When one Cr atom on free-standing monolayer 1H-WSe2 with one W vacancy (where it lands from above) is calculated with r2SCAN+rVV10, the atoms-in-molecules (AIM) charge on Cr is 1.07 e, the Hirshfeld spin moment of Cr is 1.57 μ_B, the total spin magnetic moment is 0 μ_B and the nearest-neighbour Cr–Se distance is 2.46 angstrom. We ran CCSD(T)-corrected RPA+rSE//r2SCAN+rVV10 on RuCp2 adsorbed on bare β-Si3N4(0001) (intact molecule, surface coverage 0.67 nm^-2) (remark: not checked against measurements; partly dissociated, with a bond stretched by over 18%; the surface is metastable, as it has a lower form) and found that its binding energy to the surface (negative if bound) is -2.25 eV. When self-trapped holes (a peroxide at charge +2) in amorphous InGaZnO4 of low density (4.75 g/cm³) (on atoms within a few Å of an O site at the top of the valence band, originally bonded to Zn at 2.00 Å, Zn at 2.07 Å, Zn at 2.18 Å, In at 2.20 Å) is calculated with HISS (remark: a learned potential made the glass; not checked against measurements, and a related check on crystals missed; a single hole may be bound too weakly; one site in one model), the double donor level (2+/+) below E_c is 2.45 eV, the donor level (+/0) below E_c is 2.49 eV, the double donor level (2+/+) above E_v is 1.01 eV and the donor level (+/0) above E_v is 0.97 eV. We ran PBEsol on rescaled r2SCAN geometries on an unsupported 4.95-nm-thick nanosheet with (111) faces, made of Cu (space group Fm-3m, no. 225) (24-atomic-layer-thick film) (remark: this method missed its lab check on elements' work functions) and found that its workfunction ϕ is 4.92 eV. We ran ωB97X-D3(BJ) on the gas-phase silylation SiHCl3 + SiHCl3 → SiHCl2SiCl3 + HCl and found that its Δ‡S at 298 K and 1 bar (singlet PES, referenced to separated reactants) is -158.1 J/(mol K) and its ΔZPE‡ (singlet, relative to separated reactants) is -6.3 kJ mol⁻¹. We ran scalar-relativistic r2SCAN on a neutral V atom interacting with a neutral Xe atom in vacuum (lowest-energy state found, μ > 0 for Xe(δ+) polarity) and found that its permanent dipole moment (PDM) at R = 1.3 Å is -0.60 D, its permanent dipole moment (PDM) at R = 1.4 Å is -1.24 D, its permanent dipole moment (PDM) at R = 1.5 Å is -1.26 D, its permanent dipole moment (PDM) at R = 1.6 Å is -1.07 D, its permanent dipole moment (PDM) at R = 1.8 Å is -0.48 D and its permanent dipole moment (PDM) at R = 2 Å is 0.33 D. When an unsupported 1.8-nm-thick nanosheet with (110) faces, made of TiN (space group Fm-3m, no. 225) (12-layer slab at 300 K, current in the [1-10] direction) is calculated with RPBE on rescaled r2SCAN geometries (remark: not checked against measurements; functionals differ widely on its moments), the width-normalized ballistic conductance at ΔE_F = -0.2 eV is 16.9 G₀/nm, the width-normalized ballistic conductance at ΔE_F = -0.1 eV is 17.1 G₀/nm, the width-normalized ballistic conductance at ΔE_F = +0.1 eV is 19.4 G₀/nm and the width-normalized ballistic conductance at ΔE_F = +0.2 eV is 19.8 G₀/nm. When the reaction O-GaEt2* + H2O → O-GaEt(OH)* + C2H6 (co-reactant's ligand exchange; following O-H* + GaEt3 → O-GaEt2* + C2H6; the grafted Ga is bonded to one O and one OH of the surface) on hydroxylated wurtzite ZnO(0001), with 5.6 bridging OH per nm² (1.08 nm² cell) is calculated with HSE06-D3(BJ)//r2SCAN+rVV10 (remark: not checked against measurements; the polar slab has an unscreened field), the adsorption energy prior to reaction, negative for binding is -1.42 eV, the energy of the separated products relative to the separated reactants is -0.96 eV, the reaction energy at the most stable site found, from separated reactants to separated products is -1.13 eV, the reaction energy from separated reactants to adsorbed products, before desorption is -1.29 eV and the desorption energy of the gaseous product is 0.32 eV. We ran HSE06-D3(BJ)//r2SCAN+rVV10 on the reaction O-H* + HfCp(NMe2)3 → O-Hf(C5H5)(NMe2)2* + HNMe2 (HfCp(NMe2)3 = (cyclopentadienyl)tris(dimethylamido)hafnium) at a full inhibitor layer of ethanol (bound by EtOH + OH* → C2H5O* + H2O; 5.9 per nm²), less one molecule per cell, on amorphous HfO2 with 6.7×10¹⁴ OH/cm² (slab cell with a surface area of 1.19 nm²) (remark: not checked against measurements; one patch of a glass that a learned potential made) and found that its transition-state energy relative to the separated reactants is 1.23 eV, its activation energy E_a referenced to the adsorbed state is 2.25 eV, its ΔE‡ shift of the TS level by the inhibitor (inhibited − uninhibited, best site on each) is 2.98 eV, its ΔE, separated reactants → adsorbed products is 1.20 eV and its reaction energy between isolated reactants and isolated products is 0.06 eV. When the reaction of adsorbed CH3OH with adsorbed Br to give adsorbed CH3O and adsorbed HBr on Mo(110) pre-covered with 5.3 Br atoms per nm² (lateral cell area: 1.12 nm²) is calculated with harmonic transition-state theory on rev-vdW-DF2 (remark: this method missed its lab check on clean surfaces' barriers; the layer rearranges into a higher form than its reference, and a lower one may exist), the log10 of the site-normalized forward rate constant in s⁻¹ at unit coverages, 200 °C is -0.2, the log10 of the site-normalized forward rate constant in s⁻¹ at unit coverages, 300 °C is 2.0, the log10 of the site-normalized forward rate constant in s⁻¹ at unit coverages, 400 °C is 3.6 and the 300 °C reverse rate constant per site at unit coverages, log10(k/s⁻¹) is 7.9. We ran r2SCAN+rVV10 on one triplet O2 molecule in glassy SiO2 of low density (at rest in the lowest-energy site of one cell, centered 3.25 Å from the nearest atom of the pristine glass, shortest O–O contact 3.19 Å) (remark: the glass is a bond-switching model; the search can miss sites where the gas takes an electron or reacts) and found that its net molecular charge (Bader) is -0.01 e, its molecular spin moment ratio μ_mol/μ_free is 1, its bond length r of the molecule is 1.224 angstrom, its greatest distance moved by any atom of the glass is 0.02 angstrom and its energy cost of deforming the glass is 0.00 eV. When an In atom (bonded to 6 O; 3.20 Å from the defect) at interstitial H (charge +1; as a hydroxyl; nearest metals Zn at 2.3 Å, Zn at 2.5 Å, In at 2.5 Å, In at 2.7 Å and In at 2.9 Å) in amorphous mixed oxide of indium, gallium and zinc in the atomic proportions 5:1:6 is calculated with r²SCAN (remark: not checked against measurements; a learned potential made the glass; without the cell's charged background, about 0.2 eV higher per unit of positive charge; with the core hole its sign may differ), the In 1s binding energy shift in the initial-state approximation, relative to the In mean in the pristine film is -0.25 eV and the defect-induced initial-state shift in the In 1s binding energy of the same atom is 0.08 eV. When AgCdSb (space group F-43m, no. 216) (geometry optimized at the r²SCAN level) is calculated with LAK + Boltzmann transport with a constant relaxation time (remark: the same calculation in r2SCAN missed its lab check on Hall coefficients for a constant mean free path; without dispersion, so weakly bound layers or chains may lie too far apart; the mean Hall coefficient's sign depends on the scattering that is assumed), the normal Hall coefficient at 295 K (low field, negative for n-type conduction) is -3.19 ×10⁻¹⁰ m³/C. When ZnO (space group P6_3mc) doped with 8.8×10²⁰ cm⁻³ of H replacing 2.08% of the O atoms (neutral impurities periodically arranged on sites of 3m symmetry, undoped crystal's r2SCAN cell dimensions, no spin-orbit interaction) is calculated with HSE06 on r2SCAN geometries (remark: this method missed its lab check; another form is close in energy, and other methods may prefer it), the calculated ΔE_g (undoped host, same electron density, jellium background) is -0.105 eV, the optical gap widening in a charged cell of the undoped host with as many extra electrons and a uniform positive background is 1.056 eV, the Drude effective mass of the pure host with as many conduction electrons on a homogeneous positive background is 0.411 m_e and the unscreened ω_p of the jellium-compensated pristine host at equal electron concentration is 1.72 eV. When Al0.75Sc0.25N in the wurtzite structure with 4.17% C and 4.17% O anion substitution (stress-free, Al36Sc12C2N44O2 SQS supercell, one configuration) is calculated with GGA-PBEsol (remark: the same calculation in r2SCAN+rVV10 missed its lab check), the ε_∞,⊥ is 5.26 and the ε_zz^∞ (z ∥ c) is 5.72. We ran ωB97X-D3(BJ) on the gas-phase ligand exchange Hf(N(CH3)2)4 + AlH3 → HfH(N(CH3)2)3 + AlH2(N(CH3)2) and found that its ΔS of reaction at 1 bar and 298 K is 7.0 J/(mol K) and its ΔZPVE from reactants to products is 8.5 kJ mol⁻¹. We ran rev-vdW-DF2 on the reaction CH2OH* → CHOH* + H* on Ru(0001) (remark: this method missed its lab check) and found that its intrinsic activation energy of the surface step, from the adsorbed reactant is 0.27 eV. We ran r2SCAN+rVV10 on the reaction Hf(NMe2)4 → Hf(NMe2)3* + NMe2* (Hf(NMe2)4 = tetrakis(dimethylamido)hafnium) at a full inhibitor layer of aniline (bound by aniline → C6H6N* + H*; 4.5 per nm²) on clean C54-TiSi2(001) surface (slab cell with a surface area of 1.57 nm²) (remark: not checked against measurements; from a constrained structure, not a true saddle; other bonds change too; the slab has a lower form) and found that its transition-state energy relative to the separated reactants is 4.07 eV, its activation energy E_a referenced to the adsorbed state is 4.72 eV and its ΔE‡ shift of the TS level by the inhibitor (inhibited − uninhibited, best site on each) is 6.89 eV. We ran CCSD(T)//ωB97X-D3(BJ) on dissociative electron attachment to gas-phase AlF producing Al⁻ and F (remark: not checked against measurements) and found that its thermodynamic threshold (T = 0 K) is 6.52 eV. We ran PBEsol ΔSCF on r2SCAN+rVV10 geometries on a surface Ni atom (bonded to 4 Si, and to Ge of the adsorbate; 0.1 Å above the adsorbate-free surface's top heavy atom) beside reacted GeCl4 (split into Cl3Ge (on Ni and Si) and Cl (on Si)) on clean NiSi(010) surface (indexed in Pnma with b as the shortest axis) (adsorbed at a surface density of 0.89 × 10¹⁴ per cm²) (remark: its lab check passed, but had no case like this; the thin slab distorts; the surface is metastable, as it has a lower form; other products may be lower) and found that its Ni 2p3/2 CLS relative to the substrate component is -0.34 eV. When an N dangling bond (backed by three Ga) near the interface of Si3N4 on the polar faces of GaN (1.0 Å into the GaN from interface 2, the N face, (000-1), of GaN against Si3N4) is calculated with HISS (remark: one site in one model; the same calculation in HSE06 failed its lab check on Si and SiC), the trap energy E_T − E_V for the 0/-1 transition, with respect to the GaN valence band is 1.78 eV. We ran r2SCAN+rVV10 on Er-doped polar orthorhombic HfO2 (Pca2₁) with Er on 6.25% of cation sites and charge-compensating vacancies on 1.56% of O sites (fully relaxed, one Hf30Er2O63 SQS, lowest unconstrained polarization switching pathway found for 32 f.u.) (remark: not checked against measurements) and found that its polarization switching barrier is 51.7 meV per formula unit. When the Σ3 (55-1)/(117)[1-10] asymmetric tilt grain boundary in fluorite CoSi2 is calculated with r²SCAN (remark: may depend on the cell's size), the d_min(Co-Co) is 2.48 angstrom, the d_min(Co-Si) is 2.14 angstrom and the d_min(Si-Si) is 2.49 angstrom. When splitting of chemisorbed SiI2OH into adsorbed SiIOH and an iodine adatom on Si-terminated Mo3Si(110) is calculated with rev-vdW-DF2 (remark: not checked against measurements), the reaction energy relative to isolated adsorbed species, without coadsorbate interactions is 0.10 eV.